We ran DFT (r2SCAN) on Mo at the Σ3 (111)[1-10] symmetric tilt grain boundary in bcc W (one solute atom per 0.70 nm²) (remark: this method missed its lab check) and found that its impurity segregation energy from substitutional solution in bulk tungsten, energetically most favourable site (negative if bound) is -0.13 eV.